{"compound": "one In atom on free-standing pristine monolayer h-BN, at 6% biaxial tension", "system": "where it lands, in a periodic sheet of 72 atoms", "method": "r²SCAN+rVV10", "highest occupied molecular orbital (HOMO) energy with respect to the vacuum on the atom's side of the sheet [eV]": -3.05, "LUMO energy relative to the vacuum level on the atom's side [eV]": -2.39}